First-principles data

Compound; System; Theory; Remark; ¹⁷O quadrupole coupling constant (C_Q) [MHz]
amorphous InGaZnO4 with a low mass density of 5.24 g cm⁻³; "O atom (bonded to 1 In, 1 Ga and 1 Zn; 3.58 Å from the defect) at interstitial H (charge -1; as a hydroxyl; nearest metals Ga at 2.4 Å, Zn at 2.8 Å, In at 2.9 Å, Ga at 3.0 Å and Ga at 3.2 Å)"; LAK on r2SCAN geometries; "such values missed their lab check; a learned potential made the glass; it may ionize in a larger cell; metals trap two of the electrons, and in HSE06 such forms are almost never as stable as charge +1; includes a lasting rearrangement of the glass"; 4.54